Computed values

orthorhombic NiAgSiO4 (P212121, No. 19) | PBE+U | E_form -1.76 eV/atom
GaAlNSb (Pmm2) | MACE-MPA-0 (machine-learned potential) (remark: doubtful: it relaxed to a cell whose proportions differ from the given one's by over 8%) | E_form -0.28 eV/atom
orthorhombic Ni3BP (Cmcm, No. 63) | PBE | E_form -0.19 eV/atom
cubic As2Pb2O7 (Fd-3m, No. 227) | PBE | E_form -1.00 eV/atom
orthorhombic Bi2ScNaAs2 (Pmm2, No. 25) | AM05 | E_form -0.42 eV/atom
CaMnSi (P4/nmm) | r2SCAN (remark: doubtful: it includes the strain energy of another functional's geometry) | E_form -0.36 eV/atom
tetragonal CdHgTe2 (P-4m2, No. 115) | PBE+D3(BJ) (remark: doubtful: it includes the strain energy of another functional's geometry) | E_form -0.21 eV/atom
TaN (P63/mmc) | r2SCAN | E_form -1.08 eV/atom; vs measured: TaN (phase not stated): formation enthalpy = -58.2 kcal/mol (298 K)
cubic RuFe (Fd-3m, No. 227) | r2SCAN (remark: not the ground state; doubtful: it includes the strain energy of another functional's geometry) | E_form 0.24 eV/atom
tetragonal TiSnPb2O6 (P4mm, No. 99) | PBE (remark: doubtful: it includes the strain energy of another functional's geometry) | E_form -1.80 eV/atom
Co4GeSi (P-6m2) | PBEsol (remark: doubtful: it includes the strain energy of another functional's geometry) | E_form -0.27 eV/atom
hexagonal ReWS4 (P-6m2, No. 187) | LDA (remark: doubtful: it includes the strain energy of another functional's geometry) | E_form -0.72 eV/atom
rhombohedral GaInSb2 (R-3m, No. 166) | PBE | E_form 0.04 eV/atom
hexagonal Pt5Gd (P6/mmm, No. 191) | PET-OMat-S (machine-learned potential) | E_form -0.69 eV/atom
tetragonal PdCo2Fe (P4mm, No. 99) | TPSS (remark: doubtful: it includes the strain energy of another functional's geometry) | E_form 0.03 eV/atom
monoclinic SnGeSiS6 (Cc, No. 9) | RPBE (remark: doubtful: it includes the strain energy of another functional's geometry) | E_form -0.33 eV/atom